a Ta vacancy in a stack of amorphous SiO2 between TaN(001) electrodes with 4.0 more O per nm², in the electrode's outer plane at interface 1, at a site bonded to 5 N + 1 O, 8.0×10¹³ per cm² by r²SCAN (remark: one site in one model; includes another atom's leaving its site) => shortest O-N distance across the vacancy 2.59 Å